Formula	Case	Method	Remark	Result
otherwise H-terminated Si(111)	reaction Ga(CH3)3(g) → Ga(CH3)2* + CH3* (dissociative adsorption) at two neighbouring top atoms (bare Si and bare Si), 1.15 nm² slab cell	RPBE//r²SCAN+rVV10	not checked against measurements	E_ads of the unreacted molecule (negative = bound) 0.12 eV; reaction energy from separated reactants to product -2.23 eV
hydroxylated (101) surface of α-cristobalite SiO2, 4.9 OH nm⁻², all single silanols	reaction O-H* + SiH3(NSi2H6) → O-SiH3* + disilazane (first ligand exchange), 1.63 nm² slab cell	r²SCAN+rVV10	not checked against measurements	E_ads of the unreacted molecule (negative = bound) -0.51 eV; overall reaction energy, from separated reactants to separated products -0.48 eV; energy of the adsorbed products relative to the separated reactants, before desorption -0.92 eV; desorption energy of the gas-phase product 0.44 eV
(0001) surface of β-Si3N4 covered by 6.0 NH2 and 6.0 NH per nm²	reaction N-H* + WF6 → N-WF5* + HF (first ligand exchange), 1.50 nm² slab cell	ωB97M-V//r²SCAN+rVV10	not checked against measurements; other bonds change too	E_ads of the unreacted molecule (negative = bound) -1.00 eV; overall reaction energy, from separated reactants to separated products -0.69 eV; energy of the adsorbed products relative to the separated reactants, before desorption -0.66 eV; desorption energy of the gas-phase product -0.04 eV
mixed OH- and H-terminated Ge(100)-(2×1), one of each on every dimer, OH all on one side of the dimer row	reaction O-H* + SiH3(NiPr2) → O-SiH3* + HNiPr2 (first ligand exchange), 1.28 nm² slab cell	r²SCAN+rVV10	not checked against measurements	E_ads of the unreacted molecule (negative = bound) -0.76 eV; overall reaction energy, from separated reactants to separated products -0.71 eV; reaction energy at the most stable site found, from separated reactants to separated products -0.77 eV